First-principles data

| compound | space group | method | remark | energy of mixing from Ba3PbO5 and Sr3PbO5 in the P-43m structure [meV/atom] |
|---|---|---|---|---|
| BaSr2PbO5 | P-42m | rev-vdW-DF2 | doubtful: it includes the strain energy of another functional's geometry | 3.800 |